Calculated properties

| Formula | Space group | System | Method | Work function [eV] |
|---|---|---|---|---|
| PdCuIn4 | I422 | (100) surface, 6.6 Å film | r²SCAN+SOC | 4.2 |